{"formula": "CaY2Te3(11-20) surface", "sg": "P-3m1, No. 164", "case": "4.4 Å slab", "xc": "PBEsol", "work function Φ [eV]": 3.03}
{"formula": "In8Se", "case": "(100) surface slab, approx. thickness 11 Å, Ga instead of the outermost In", "xc": "r2SCAN", "work function Φ [eV]": 4.08}
{"formula": "SrRh2Ga2", "sg": "I4/mmm, No. 139", "xc": "PBEsol", "minimum optical phonon frequency ω_min at the Γ point (imaginary modes negative) [cm⁻¹]": 108.2}
{"formula": "SrMgPdGe2", "sg": "I-4m2", "xc": "MACE-MPA-0 (machine-learned potential)", "bulk elastic modulus [GPa]": 60}
{"formula": "Ta2W2MoSi10", "sg": "Fmm2, No. 42", "xc": "r²SCAN+SOC", "density of electronic states g(E) within roughly 0.4 eV on either side of the Fermi level [states/eV per atom]": 0.206}
{"formula": "Nb8RhCo2Sb4", "sg": "I-42m", "case": "neutral Co vacancy, 30-atom cell, from the pure elements", "xc": "PBEsol", "E_form [eV]": 2.58}
{"formula": "Cs4CdHgTe4", "sg": "I222, No. 23", "xc": "r2SCAN", "excess enthalpy over a mechanical mixture of Ibam Cs2CdTe2 and Ibam Cs2HgTe2 [meV atom⁻¹]": 0.691}
{"formula": "Cd2OSe", "sg": "Pnma", "case": "(100) surface, 6.0 Å film", "xc": "r2SCAN", "calculated E_g [eV]": 0.77}
{"formula": "Ba4Pt8As3P", "sg": "C222, No. 21", "xc": "PBEsol", "E_form [eV/atom]": -0.75}
{"formula": "FrNaH2(100) surface", "sg": "P4/nmm, No. 129", "case": "13.5 Å slab", "xc": "r²SCAN+SOC", "calculated E_g [eV]": 3.07}
{"formula": "Si3Ge2Sn", "sg": "I-4m2, No. 119", "xc": "r2SCAN", "calculated E_g [eV]": 0.38}
{"formula": "TaMo8(110) surface", "sg": "I4/mmm, No. 139", "case": "20.0 Å slab", "xc": "EAM (force field)", "surface energy [J/m²]": 2.10}